DFT results

MACE-MPA-0+D3(BJ) (machine-learned potential) run on LuScS2Br2 (Pmm2) finished: V/N = 26.5 Å3/atom